DFT results

crystal	case	method	remark	adlayer formation energy per adsorbate at 10.1/nm², with gaseous CH4 and H2 as reference states [eV]
CHC(ads) on Ir(100)	in-plane cell area 1.19 nm²	rev-vdW-DF2	the surface itself rearranges; a forced packing, past saturation	2.97